Hf5TiRh8In2 (P2/m) (+1.2% biaxial strain in the (100) plane) was studied in DFT-HSE06, where its calculated band gap equals 0.0 eV.

Sr2CuPd3P4 (P-4m2) (+3% biaxial strain in the (001) plane, other dimensions held) was studied in vdW-DF-C09, where its calculated band gap equals 0.0 eV.

Within DFT-HSE06, PdLaAs (P$\bar{6}$m2, #187) is found to have a calculated band gap of 0.0 eV.

orpiment (As$_2$S$_3$) (P2$_1$/c, #14) (-1% biaxial strain in the (010) plane) was studied in GLLB-SC, where its calculated band gap equals 3.1 eV. In experiments on unstrained As2S3 (monoclinic, P21/c), the band gap is 2.5 eV.